First-principles data

[DFT-r2SCAN] amorphous oxide with a metal composition of In:Ga:Zn = 2:3:1, O atom (bonded to 1 In and 2 Ga; 3.48 Å from the defect) at interstitial H (charge -1; as a hydroxyl; nearest metals Ga at 2.3 Å, Zn at 2.5 Å, In at 2.6 Å, Ga at 3.1 Å and In at 3.1 Å) (remark: not checked against measurements; a learned potential made the glass; metals trap two of the electrons, and in HSE06 such forms are almost never as stable as charge +1; includes a lasting rearrangement of the glass; without the cell's charged background, about 0.2 eV higher per unit of positive charge; with the core hole its sign may differ): initial-state O 1s binding-energy shift (relative to its element's mean in the defect-free film) = 0.14 eV, initial-state O 1s binding-energy shift (relative to the same atom without the defect) = -0.06 eV
[DFT-r2SCAN] amorphous In-Ga mixed oxide with a molar In-to-Ga ratio of 1:2, O atom (bonded to 3 In and 1 Ga; 3.68 Å from the defect) at an O vacancy (charge 0; the missing O was bonded to 3 In and 1 Ga; nearest metals In at 1.7 Å, Ga at 2.1 Å, In at 2.3 Å, In at 2.4 Å and Ga at 3.0 Å) (remark: not checked against measurements; a learned potential made the glass; with the core hole its sign may differ): initial-state O 1s binding-energy shift (relative to its element's mean in the defect-free film) = -0.07 eV, initial-state O 1s binding-energy shift (relative to the same atom without the defect) = 0.17 eV
[DFT-r2SCAN] a-Ga2O3, O atom (bonded to 3 Ga; 2.92 Å from the defect) at an O vacancy (charge +2; the missing O was bonded to 3 Ga; nearest metals Ga at 1.9 Å, Ga at 2.2 Å, Ga at 2.9 Å, Ga at 3.0 Å and Ga at 3.2 Å) (remark: not checked against measurements; a learned potential made the glass; includes a lasting rearrangement of the glass; without the cell's charged background, about 0.2 eV higher per unit of positive charge; with the core hole its sign may differ): initial-state O 1s binding-energy shift (relative to its element's mean in the defect-free film) = 0.69 eV, initial-state O 1s binding-energy shift (relative to the same atom without the defect) = 0.26 eV
[DFT-r2SCAN] amorphous In-Ga oxide (In:Ga = 2:1), O atom (bonded to 2 In and 1 Ga; to 4 In without the defect; 3.55 Å from the defect) at interstitial H (charge -1; as a hydroxyl; nearest metals In at 2.4 Å, In at 2.5 Å, In at 2.5 Å, In at 2.6 Å and Ga at 3.0 Å) (remark: not checked against measurements; a learned potential made the glass; metals trap two of the electrons, and in HSE06 such forms are almost never as stable as charge +1; includes a lasting rearrangement of the glass; without the cell's charged background, about 0.2 eV higher per unit of positive charge; with the core hole its sign may differ): initial-state O 1s binding-energy shift (relative to its element's mean in the defect-free film) = -0.61 eV, initial-state O 1s binding-energy shift (relative to the same atom without the defect) = -0.59 eV
[DFT-r2SCAN] amorphous Ga-Zn mixed oxide with a molar Ga-to-Zn ratio of 1:5, O atom (of a hydroxyl; neighbours Zn at 2.03 Å (which has 4 O), Zn at 2.07 Å (5 O), Zn at 2.24 Å (4 O); H at 0.993 Å; 0.99 Å from the defect) at interstitial H (charge -1; as a hydroxyl; nearest metals Zn at 2.2 Å, Zn at 2.3 Å, Zn at 2.3 Å, Zn at 2.4 Å and Zn at 2.5 Å) (remark: not checked against measurements; a learned potential made the glass; it may ionize in a larger cell; metals trap two of the electrons, and in HSE06 such forms are almost never as stable as charge +1; without the cell's charged background, about 0.2 eV higher per unit of positive charge; with the core hole its sign may differ): initial-state O 1s binding-energy shift (relative to its element's mean in the defect-free film) = 0.58 eV, initial-state O 1s binding-energy shift (relative to the same atom without the defect) = 0.71 eV
[DFT-r2SCAN] amorphous Ga-Zn mixed oxide with a molar Ga-to-Zn ratio of 2:1, O atom (bonded to 3 Ga and 1 Zn; 3.75 Å from the defect) at interstitial H (charge -1; as a hydroxyl; nearest metals Ga at 2.4 Å, Zn at 2.5 Å, Zn at 2.6 Å, Zn at 2.6 Å and Ga at 2.7 Å) (remark: not checked against measurements; a learned potential made the glass; metals trap two of the electrons; includes a lasting rearrangement of the glass; without the cell's charged background, about 0.2 eV higher per unit of positive charge; with the core hole its sign may differ): initial-state O 1s binding-energy shift (relative to its element's mean in the defect-free film) = 0.45 eV, initial-state O 1s binding-energy shift (relative to the same atom without the defect) = 0.23 eV
[DFT-r2SCAN] amorphous In-Ga-Zn oxide (In:Ga:Zn = 1:4:1), O atom (bonded to 3 Ga; 3.63 Å from the defect) at an O vacancy holding one H (charge +1; as H on metal; the missing O was bonded to 2 Ga; nearest metals Ga at 1.8 Å, Ga at 2.4 Å, Zn at 2.7 Å, Ga at 2.9 Å and Zn at 3.0 Å) (remark: not checked against measurements; a learned potential made the glass; without the cell's charged background, about 0.2 eV higher per unit of positive charge; with the core hole its sign may differ): initial-state O 1s binding-energy shift (relative to its element's mean in the defect-free film) = 0.04 eV, initial-state O 1s binding-energy shift (relative to the same atom without the defect) = 0.03 eV
[DFT-r2SCAN] amorphous Ga-Zn mixed oxide with a molar Ga-to-Zn ratio of 5:1, O atom (bonded to 3 Ga; 3.01 Å from the defect) at interstitial H (charge +1; as a hydroxyl; nearest metals Ga at 2.4 Å, Ga at 2.4 Å, Ga at 2.8 Å, Ga at 3.0 Å and Ga at 3.1 Å) (remark: not checked against measurements; a learned potential made the glass; without the cell's charged background, about 0.2 eV higher per unit of positive charge; with the core hole its sign may differ): initial-state O 1s binding-energy shift (relative to its element's mean in the defect-free film) = 0.13 eV, initial-state O 1s binding-energy shift (relative to the same atom without the defect) = 0.23 eV
[DFT-r2SCAN] amorphous oxide with a metal composition of In:Ga:Zn = 3:2:1, O atom (neighbours Ga at 1.83 Å (which has 5 O), In at 2.07 Å (5 O), In at 2.13 Å (6 O)), defect-free, quenched sample 7 (remark: not checked against measurements; a learned potential made the glass): initial-state O 1s binding-energy shift (relative to its element's mean in the defect-free film) = 0.11 eV
[DFT-r2SCAN] amorphous InGaZnO4 of low density (5.53 g/cm³), O atom (bonded to 2 In and 2 Zn; 2.74 Å from the defect) at an O vacancy holding one H (charge -1; as H on metal; the missing O was bonded to 3 In and 1 Zn; nearest metals Zn at 2.1 Å, In at 2.3 Å, In at 2.5 Å, In at 2.5 Å and In at 2.8 Å) (remark: not checked against measurements; a learned potential made the glass; it may ionize in a larger cell; metals trap two of the electrons, and in HSE06 such forms are almost never as stable as charge +1; without the cell's charged background, about 0.2 eV higher per unit of positive charge; with the core hole its sign may differ): initial-state O 1s binding-energy shift (relative to its element's mean in the defect-free film) = 0.23 eV, initial-state O 1s binding-energy shift (relative to the same atom without the defect) = -0.14 eV